Formula, Symmetry, Case, Theory, Remark, Result
RuNiSi₄, P4/mmm, -, GGA-PBE, -, "near-Fermi-level density of states (DOS, window half-width ≈ 0.2 eV) 0.349 states/eV per atom"
MnAsO₃(112̄0), R3m, 8.2 Å thick layer, GGA-PBEsol, doubtful, "near-Fermi-level density of states (DOS, window half-width ≈ 0.2 eV) 0.096 states/eV per atom; near-EF spin polarization 98.25 %"
4H-elemental silver(0001), P6₃/mmc, 4.7 Å thick layer, PW91, doubtful, "near-Fermi-level density of states (DOS, window half-width ≈ 0.2 eV) 0.287 states/eV per atom"
orthorhombic platinum silicide, -, -, WC, -, "near-Fermi-level density of states (DOS, window half-width ≈ 0.2 eV) 0.243 states/eV per atom"
NbW(100), Cmmm, 8.0 Å thick layer, GGA-PBE, -, "near-Fermi-level density of states (DOS, window half-width ≈ 0.2 eV) 0.981 states/eV per atom"
MnFeGe₄(100), I422, 11.7 Å thick layer, GGA-PBEsol, -, "near-Fermi-level density of states (DOS, window half-width ≈ 0.2 eV) 0.656 states/eV per atom; near-EF spin polarization -23.36 %; maximum spin magnetic moment on a single atom 2.814 Bohr magnetons"
ZrTiCoSi2, I-4m2, "(100) surface, 5.6 Å film", GGA-PBEsol, doubtful, "near-Fermi-level density of states (DOS, window half-width ≈ 0.2 eV) 0.862 states/eV per atom; maximum spin magnetic moment on a single atom 0.403 Bohr magnetons"
LuScSbBi(112̄0), R3m, 8.6 Å thick layer, WC, -, "near-Fermi-level density of states (DOS, window half-width ≈ 0.2 eV) 0.326 states/eV per atom"
YRu2P2, I4/mmm, "(100) surface, 4.0 Å film", GGA-PBEsol, -, "near-Fermi-level density of states (DOS, window half-width ≈ 0.2 eV) 0.753 states/eV per atom"
ordered Hf₀.₅Zr₀.₅N(010), C2/m, 4.8 Å thick layer, GGA-PBE, -, "near-Fermi-level density of states (DOS, window half-width ≈ 0.2 eV) 0.613 states/eV per atom"
TiMoN2, P-3m1, "(10-10) surface, 5.0 Å film", GGA-PBE, -, "near-Fermi-level density of states (DOS, window half-width ≈ 0.2 eV) 0.524 states/eV per atom"
Pt2Sn3, P63/mmc, "(0001) surface, 19.5 Å film", GGA-PBE, -, "near-Fermi-level density of states (DOS, window half-width ≈ 0.2 eV) 0.400 states/eV per atom"